First-principles data

## Hf3Al2 (P42/mnm)
RPBE//rev-vdW-DF2 results
remark: not checked against measurements
formation free energy at 200 °C including harmonic vibrational contributions: -0.322 eV atom⁻¹
formation free energy at 300 °C including harmonic vibrational contributions: -0.320 eV atom⁻¹
formation free energy at 400 °C including harmonic vibrational contributions: -0.317 eV atom⁻¹